{"formula": "Ga_Al substitutional defect near the Al2O3/GaN(0001) interface", "case": "GaN(000-1)/a-Al2O3, N face, interface 2, 4.9 Å into a-Al2O3, site coordinated by 5 O", "xc": "DFT-HSE06", "remark": "one site in one model; one charge is only metastable; includes a wider rearrangement of the stack; not converged with the cell's size; this method missed its lab check; includes rebonding", "defect transition level above the valence band of GaN for charge -2 → -1, without lattice relaxation after the transition [eV]": 1.90, "reorganization energy in the final charge state, q = -2 → -1 [eV]": 1.46, "mass-weighted distortion ΔQ (-1/-2) [amu^½ Å]": 4.7}
{"formula": "an N vacancy near the interface of pseudomorphic Al0.5Ga0.5N on GaN(0001)", "case": "4.2 Å into the GaN from interface 1, the Ga face, (0001), of GaN against Al0.5Ga0.5N, at a site bonded to 4 Ga", "xc": "DFT-HSE06", "remark": "one site in one model; this method missed its lab check", "defect transition level above the valence band of GaN for charge 0 → -1, without lattice relaxation after the transition [eV]": 3.88, "reorganization energy in the final charge state, q = 0 → -1 [eV]": 0.71, "defect transition level above the valence band of GaN for charge -1 → 0, without lattice relaxation after the transition [eV]": 2.40, "reorganization energy in the final charge state, q = -1 → 0 [eV]": 0.76, "mass-weighted distortion ΔQ (0/-1) [amu^½ Å]": 3.0}